When FePd5Zn4 (P4/mmm) is calculated with r2SCAN, the reflectivity for light of wavelength 450 nm is 49 %, the reflectivity for light of wavelength 550 nm is 57 %, the reflectivity for light of wavelength 633 nm is 65 % and the reflectivity for light of wavelength 650 nm is 66 %. When Nb4Pd (C2/m) is calculated with r2SCAN, the reflectivity for light of wavelength 450 nm is 61 %, the reflectivity for light of wavelength 550 nm is 66 %, the reflectivity for light of wavelength 633 nm is 68 % and the reflectivity for light of wavelength 650 nm is 69 %. We ran r2SCAN on Ba2Mg3Pt2 (C2/m) and found that its reflectivity for light of wavelength 450 nm is 44 %, its reflectivity for light of wavelength 550 nm is 54 %, its reflectivity for light of wavelength 633 nm is 57 % and its reflectivity for light of wavelength 650 nm is 58 %. When rock-salt cerium monotelluride is calculated with r2SCAN+rVV10, the reflectivity for light of wavelength 450 nm is 13 %, the reflectivity for light of wavelength 550 nm is 20 %, the reflectivity for light of wavelength 633 nm is 45 % and the reflectivity for light of wavelength 650 nm is 49 %. We ran r2SCAN+rVV10 on K2Po5 (C2/m) and found that its reflectivity for light of wavelength 450 nm is 48 %, its reflectivity for light of wavelength 550 nm is 46 %, its reflectivity for light of wavelength 633 nm is 45 % and its reflectivity for light of wavelength 650 nm is 45 %. We ran r2SCAN on Y2RhPt (Fm-3m) and found that its reflectivity for light of wavelength 450 nm is 37 %, its reflectivity for light of wavelength 550 nm is 45 %, its reflectivity for light of wavelength 633 nm is 56 % and its reflectivity for light of wavelength 650 nm is 59 %. We ran r2SCAN on ZnNb6Te8 (P-3) and found that its reflectivity for light of wavelength 450 nm is 42 %, its reflectivity for light of wavelength 550 nm is 42 %, its reflectivity for light of wavelength 633 nm is 49 % and its reflectivity for light of wavelength 650 nm is 50 %. When Ti2CoAl3 (P63/mmc) is calculated with r2SCAN, the reflectivity for light of wavelength 450 nm is 53 %, the reflectivity for light of wavelength 550 nm is 56 %, the reflectivity for light of wavelength 633 nm is 56 % and the reflectivity for light of wavelength 650 nm is 57 %. We ran r2SCAN on Ta3B2S (P63/mmc) and found that its reflectivity for light of wavelength 450 nm is 44 %, its reflectivity for light of wavelength 550 nm is 49 %, its reflectivity for light of wavelength 633 nm is 50 % and its reflectivity for light of wavelength 650 nm is 51 %. We ran r2SCAN on YNiCu2Ga4 (R-3m) and found that its reflectivity for light of wavelength 450 nm is 53 %, its reflectivity for light of wavelength 550 nm is 52 %, its reflectivity for light of wavelength 633 nm is 48 % and its reflectivity for light of wavelength 650 nm is 48 %. When CrCoIr6 (P-6m2) is calculated with r2SCAN, the reflectivity for light of wavelength 450 nm is 66 %, the reflectivity for light of wavelength 550 nm is 66 %, the reflectivity for light of wavelength 633 nm is 66 % and the reflectivity for light of wavelength 650 nm is 65 %. We ran r2SCAN+rVV10 on Ni2SnTe2 (P6_3/mmc) and found that its reflectivity for light of wavelength 450 nm is 53 %, its reflectivity for light of wavelength 550 nm is 52 %, its reflectivity for light of wavelength 633 nm is 47 % and its reflectivity for light of wavelength 650 nm is 48 %. We ran r2SCAN on CaMg2Al (Cmcm) and found that its reflectivity for light of wavelength 450 nm is 71 %, its reflectivity for light of wavelength 550 nm is 74 %, its reflectivity for light of wavelength 633 nm is 71 % and its reflectivity for light of wavelength 650 nm is 71 %. When Rh2CuSn4 (R-3m) is calculated with r2SCAN, the reflectivity for light of wavelength 450 nm is 55 %, the reflectivity for light of wavelength 550 nm is 52 %, the reflectivity for light of wavelength 633 nm is 56 % and the reflectivity for light of wavelength 650 nm is 56 %. When CsK2Pt3P2 (R-3m) is calculated with r2SCAN+rVV10, the reflectivity for light of wavelength 450 nm is 29 %, the reflectivity for light of wavelength 550 nm is 41 %, the reflectivity for light of wavelength 633 nm is 40 % and the reflectivity for light of wavelength 650 nm is 41 %. When ThAu2Ge2 (I4/mmm) is calculated with r2SCAN, the reflectivity for light of wavelength 450 nm is 56 %, the reflectivity for light of wavelength 550 nm is 57 %, the reflectivity for light of wavelength 633 nm is 56 % and the reflectivity for light of wavelength 650 nm is 56 %. When Sr2Ir4SnGe3 (P-4m2) is calculated with r2SCAN, the reflectivity for light of wavelength 450 nm is 50 %, the reflectivity for light of wavelength 550 nm is 51 %, the reflectivity for light of wavelength 633 nm is 57 % and the reflectivity for light of wavelength 650 nm is 59 %. We ran r2SCAN on Pd3Cu2Ga4 (C2/m) and found that its reflectivity for light of wavelength 450 nm is 51 %, its reflectivity for light of wavelength 550 nm is 58 %, its reflectivity for light of wavelength 633 nm is 67 % and its reflectivity for light of wavelength 650 nm is 69 %. We ran r2SCAN on PdCuAu2 (Fm-3m) and found that its reflectivity for light of wavelength 450 nm is 52 %, its reflectivity for light of wavelength 550 nm is 60 %, its reflectivity for light of wavelength 633 nm is 64 % and its reflectivity for light of wavelength 650 nm is 64 %. We ran r2SCAN on LaPd2Zn10 (Fmmm) and found that its reflectivity for light of wavelength 450 nm is 64 %, its reflectivity for light of wavelength 550 nm is 64 %, its reflectivity for light of wavelength 633 nm is 67 % and its reflectivity for light of wavelength 650 nm is 69 %. When LaIr2SnSb (P4/nmm) is calculated with r2SCAN, the reflectivity for light of wavelength 450 nm is 42 %, the reflectivity for light of wavelength 550 nm is 42 %, the reflectivity for light of wavelength 633 nm is 42 % and the reflectivity for light of wavelength 650 nm is 43 %. We ran r2SCAN on Sc4Pd2Pt (R-3m) and found that its reflectivity for light of wavelength 450 nm is 28 %, its reflectivity for light of wavelength 550 nm is 51 %, its reflectivity for light of wavelength 633 nm is 55 % and its reflectivity for light of wavelength 650 nm is 56 %. We ran r2SCAN on La12Ru3In2 (I4/mmm) and found that its reflectivity for light of wavelength 450 nm is 57 %, its reflectivity for light of wavelength 550 nm is 60 %, its reflectivity for light of wavelength 633 nm is 62 % and its reflectivity for light of wavelength 650 nm is 62 %. We ran r2SCAN on ScCuSi2 (Cmcm) and found that its reflectivity for light of wavelength 450 nm is 53 %, its reflectivity for light of wavelength 550 nm is 58 %, its reflectivity for light of wavelength 633 nm is 54 % and its reflectivity for light of wavelength 650 nm is 54 %. We ran r2SCAN on Ta6MoPd (I4/mmm) and found that its reflectivity for light of wavelength 450 nm is 57 %, its reflectivity for light of wavelength 550 nm is 60 %, its reflectivity for light of wavelength 633 nm is 62 % and its reflectivity for light of wavelength 650 nm is 62 %. When Cu3Pt3Te8 (R-3m) is calculated with r2SCAN+rVV10, the reflectivity for light of wavelength 450 nm is 47 %, the reflectivity for light of wavelength 550 nm is 50 %, the reflectivity for light of wavelength 633 nm is 49 % and the reflectivity for light of wavelength 650 nm is 50 %. When Zn7Ga (I4/mmm) is calculated with r2SCAN, the reflectivity for light of wavelength 450 nm is 77 %, the reflectivity for light of wavelength 550 nm is 87 %, the reflectivity for light of wavelength 633 nm is 94 % and the reflectivity for light of wavelength 650 nm is 95 %. When YMg2Zn (F-43m) is calculated with r2SCAN, the reflectivity for light of wavelength 450 nm is 57 %, the reflectivity for light of wavelength 550 nm is 52 %, the reflectivity for light of wavelength 633 nm is 54 % and the reflectivity for light of wavelength 650 nm is 54 %. When Sr3Mg9Ag2 (Immm) is calculated with r2SCAN, the reflectivity for light of wavelength 450 nm is 66 %, the reflectivity for light of wavelength 550 nm is 74 %, the reflectivity for light of wavelength 633 nm is 77 % and the reflectivity for light of wavelength 650 nm is 77 %. When ScRuZn4 (F-43m) is calculated with r2SCAN, the reflectivity for light of wavelength 450 nm is 57 %, the reflectivity for light of wavelength 550 nm is 59 %, the reflectivity for light of wavelength 633 nm is 53 % and the reflectivity for light of wavelength 650 nm is 51 %. When SnSbSe4 (P2/m) is calculated with r2SCAN+rVV10, the reflectivity for light of wavelength 450 nm is 33 %, the reflectivity for light of wavelength 550 nm is 34 %, the reflectivity for light of wavelength 633 nm is 31 % and the reflectivity for light of wavelength 650 nm is 31 %. We ran r2SCAN on In5Ga2Sn5 (C2/m) and found that its reflectivity for light of wavelength 450 nm is 87 %, its reflectivity for light of wavelength 550 nm is 87 %, its reflectivity for light of wavelength 633 nm is 87 % and its reflectivity for light of wavelength 650 nm is 87 %.